Crystal; Symmetry; System; Functional; Remark; Defect formation energy [eV]
Ge2Sb4STe7; Cm; neutral Te vacancy (V_Te) (site 2 of 7), 42-atom cell, from the pure elements; r2SCAN+rVV10; doubtful: it includes the strain energy of another functional's geometry; 1.5
CsCaN3O6; R3; neutral interstitial Xe (Xe_i), 44-atom cell, from the pure elements; AM05; doubtful: it includes the strain energy of another functional's geometry; 2.9
Ta4Nb4AsP7; Cm; neutral Nb vacancy (V_Nb) (site 4 of 4), 32-atom cell, from the pure elements; PBEsol; -; 4.8
Al4Ti2C5; R-3m; neutral C vacancy (V_C) (next to 3 Al and 3 Ti), 33-atom cell, from the pure elements; r2SCAN; -; 0.8
Ba2In2O5; C2/c; neutral Ba vacancy (site 2 of 2), 36-atom cell, from the pure elements; r2SCAN+D3(BJ); -; 9.2
MgSc2InN; P4/mmm; neutral In antisite on the Sc site (In_Sc), 30-atom cell, from the pure elements; LDA; doubtful: it includes the strain energy of another functional's geometry; 2.9
CaMg6Cu6; C2/m; neutral Cu vacancy (site 2 of 2), 26-atom cell, from the pure elements; PBEsol; -; 1.2
CdZn3STe3; Pmm2; neutral Cd vacancy, 32-atom cell, from the pure elements; HSE06; doubtful: it includes the strain energy of another functional's geometry; 2.9
LaY2Lu3O9; Cm; neutral Lu antisite on the Y site (Lu_Y) (site 1 of 2), 30-atom cell, from the pure elements; PBEsol; -; 0.2
TiNbCSn; P-6m2; neutral Sn vacancy (V_Sn) (next to 6 Nb and 6 Sn), 32-atom cell, from the pure elements; PBEsol; doubtful; 1.5
Pd7Ag; Fm-3m; neutral Ag vacancy (V_Ag), 32-atom cell, Ag-rich; r2SCAN; doubtful; 1.2
CsI2Br; Pnma; neutral native Br interstitial (Br_i), 32-atom cell, from the pure elements; HSE06; doubtful: it includes the strain energy of another functional's geometry; 0.7
ZnNbF6; R-3; neutral Nb vacancy (V_Nb), 32-atom cell, from the pure elements; r2SCAN; doubtful; 7.8
In2S; R-3m; neutral native In interstitial (In_i), 24-atom cell, In-rich; LDA; doubtful: it includes the strain energy of another functional's geometry; 0.6
Pd3CuO6; R3; neutral H interstitial, 40-atom cell, from the pure elements; MACE-MPA-0 (machine-learned potential); -; -0.7
LiCNS; Pnma; neutral S vacancy (V_S), 32-atom cell, from the pure elements; MACE-MPA-0 (machine-learned potential); doubtful: it relaxed to a cell whose proportions differ from the given one's by over 8%; 1.3
NbMo3Se6Te2; P3m1; neutral Mo antisite on the Se site (Mo_Se) (site 4 of 6), 36-atom cell, from the pure elements; r2SCAN; doubtful: it includes the strain energy of another functional's geometry; 3.7
ZrTiTa2Si8; Amm2; neutral Ta vacancy (V_Ta), 36-atom cell, from the pure elements; PBEsol; doubtful: it relaxed to a cell whose proportions differ from the given one's by over 8%; 1.1
Ti2Sn2SSe7; P3m1; neutral S antisite on the Se site (S_Se) (site 7 of 7), 36-atom cell, from the pure elements; rVV10; -; -0.4
Y6ScInN8; P2/m; neutral Y vacancy (V_Y) (site 3 of 4), 32-atom cell, from the pure elements; r2SCAN; -; 9.6
Ti6GaSn2; P31m; neutral interstitial C (C_i), 27-atom cell, from the pure elements; r2SCAN; -; -0.6
BaMnS2O8; R-3; neutral O vacancy (V_O) (3-fold site), 36-atom cell, from the pure elements; r2SCAN; -; 3.1
MgZnBi; -; neutral Mg-on-Zn antisite in a sheet, 24-atom cell, from the pure elements; MACE-MPA-0+D3(BJ) (machine-learned potential); -; -0.1
Zr3PtNiAuZn3; P3; neutral Au antisite on the Zr site (Au_Zr), 27-atom cell, from the pure elements; MS0; doubtful: it includes the strain energy of another functional's geometry; 1.9
GaAl3As2Sb2; P-4m2; neutral native Ga interstitial (Ga_i), 32-atom cell, from the pure elements; vdW-DF-cx; doubtful: it includes the strain energy of another functional's geometry; 1.9
Sc2Zn3Si; Fmmm; neutral Zn vacancy (site 2 of 2), 36-atom cell, from the pure elements; PET-OMAD-S (machine-learned potential); -; 1.4
Nb2Rh2InSb; I-42d; neutral Rh antisite on the Sb site (Rh_Sb), 24-atom cell, from the pure elements; PET-OMat-S (machine-learned potential); -; 3.1
CdHg2SeTe2; Imm2; neutral native Te interstitial (Te_i), 30-atom cell, from the pure elements; PET-MAD-S 1.6 (machine-learned potential); -; 1.2
CsB3H3; Fm-3m; neutral Cs vacancy (V_Cs), 28-atom cell, from the pure elements; r2SCAN+D3(BJ); doubtful: it includes the strain energy of another functional's geometry; 4.7
Pb8S7Se; Cmmm; neutral Pb interstitial, 32-atom cell, from the pure elements; r2SCAN; doubtful: it includes the strain energy of another functional's geometry; 3.6
Ta4Co3; P6/mmm; neutral interstitial B (B_i), 28-atom cell, Co-rich; HSE06; doubtful: it includes the strain energy of another functional's geometry; -0.2
ZrNi3Ge2Si2; Pm; neutral Ge vacancy (V_Ge) (6-fold site), 32-atom cell, from the pure elements; r2SCAN; -; 0.1